DFT results

the Ca3LaIr (001) surface (C2/m, #12) (top layer Ca, then La) was studied in r2SCAN, where its tensile surface stress averaged over directions equals 0.8 N/m. The (001) surface of CuInGa4Se8 (P-42m) (ending in half a plane of Cu over 2 Se) was studied in r2SCAN+rVV10, where its tensile surface stress averaged over directions equals 0.1 N/m. the CrB4 (001) surface (Immm, #71) (top layer 2 B, then Cr) was studied in r2SCAN, where its tensile surface stress averaged over directions equals 5.4 N/m. Within r2SCAN, the Ba5Mo2N7 (111) surface (P-1, #2) (top layer Ba, then Ba, N, N, N, 2 Ba, BaN, N, N and Mo) (remark: The ionisation energy lies outside the usual range, so it may be wrong) is found to have a tensile surface stress averaged over directions of 0.6 N/m. Within r2SCAN, the Ca2ZnSi3 (001) surface (Fmmm, #69) (top layer half a layer of Ca, then ZnSi) is found to have a tensile surface stress averaged over directions of 0.6 N/m. Within r2SCAN, the Ba2TaO3N (011) surface (Cmcm, #63) (top layer Ba2TaO3N, then Ba2TaO3N) is found to have a tensile surface stress averaged over directions of 1.7 N/m. Within r2SCAN, the (110) surface of Bi2GeO5 (Cmc21) (ending in Bi over O and O) is found to have a tensile surface stress averaged over directions of -0.5 N/m. the La2Al2I (10-10) surface (P63/mmc, #194) (top layer Al2I, then 4 La) was studied in r2SCAN+rVV10, where its tensile surface stress averaged over directions equals 0.9 N/m.